Calculated properties

Ni₃Rb₂As₄ [No. 69]
functional: r2SCAN+rVV10
mass density: 4.85 g/cm^3
crystal binding energy relative to isolated atoms: 3.44 eV per atom
DOS at the Fermi level: 0.51 per eV per atom

BiF₃ [No. 82]
functional: r²SCAN
formation energy: -2.57 eV per atom
lab value: BiF3 (phase not stated): formation enthalpy -909.2 kJ/mol (298.15 K)

Tc₂RbO₃F₃ [No. 43]
functional: r2SCAN+rVV10
net spin moment: 0.00 μ_B/atom

Y2Cr2O7 [Fd-3m]
functional: r²SCAN
formation energy: -2.97 eV per atom

CuNa₃F₆ [No. 14]
functional: GGA-PBE
calculated bandgap: 1.27 eV

Cr2VO4 [I41md]
functional: r2SCAN+U
volume: 10.8 Å³ per atom

Cd₃AsSe₄Br [No. 186]
functional: HSE06
calculated bandgap: 2.43 eV

SnIn₂Au₂ [No. 194]
functional: r²SCAN
net spin moment: 0.00 μ_B/atom

CsLa2Br4Cl [I4/mcm]
functional: r²SCAN
formation energy: -2.13 eV per atom

Ti₂Sr₇O₁₁ [No. 139]
functional: r²SCAN
mass density: 4.94 g/cm^3
crystal binding energy relative to isolated atoms: 5.88 eV per atom

NiCuLiF₆ [No. 146]
functional: r2SCAN+U
net spin moment: 0.00 μ_B/atom

MgNa₄O₃ [No. 2]
functional: r²SCAN
calculated smallest direct gap: 2.51 eV

Mn₂SrO₄ [No. 11]
functional: r2SCAN+U+rVV10
volume: 12.7 Å³ per atom

VAlNaO₄ [No. 36]
functional: r²SCAN
maximum local magnetic moment: 0.68 μ_B
saturation magnetic polarisation Js: 0.00 T
energy gain of the FM state over the most stable alternative spin configuration: -48 meV per magnetic atom

ThCeO₄ [No. 123]
functional: r²SCAN
mass density: 8.60 g/cm^3
crystal binding energy relative to isolated atoms: 7.49 eV per atom

RbSbF₆ [No. 225]
functional: GGA-PBE
net spin moment: 0.00 μ_B/atom